Computed values

Formula & System & Functional & Remark & Log10 of the uptake rate on Ru(0001) over that on SiOCH (150 °C) & Log10 of the uptake rate on Ru(0001) over that on SiOCH (250 °C) \\
\hline
bare Ru(0001) vs. methylated amorphous SiO2 standing in for SiOCH, σ(Si-CH3) = 2.8 nm⁻², σ(OH) = 1.4 nm⁻² & initial uptake of RuO4 after the inhibitor (dimethylamino)trimethylsilane (100 Pa; a full layer wherever it stays), precursor at 10 Pa & transition-state theory on optB88-vdW//r2SCAN+rVV10 (no better than guessing on published processes) & r2SCAN+rVV10 missed its lab check on sticking probabilities; first steps on ideal surfaces, not a film's selectivity; one patch of a glass that a learned potential made; the slab may have a lower form; this approach missed its lab check on selectivity; uptake on Ru(0001) may be too high; uptake on SiOCH is rough & 11.8 & 11.1 \\